First-principles data

When interstitial H near the interface of Al2O3 on As-terminated In0.5Ga0.5As(001) (Al₂O₃/In₀.₅Ga₀.₅As(001) interface 2, lower As-terminated In₀.₅Ga₀.₅As face, 1.3 Å away on the In₀.₅Ga₀.₅As side, coordinated by 1 As (q = +1) or 1 As (q = -1)) is calculated with HSE (remark: one site in one model; a charge may be bound only by the small cell; this method missed its lab check), the isotropic HFCC (75As) of the atom with the largest spin population, charge state 0 is 31.6 MHz.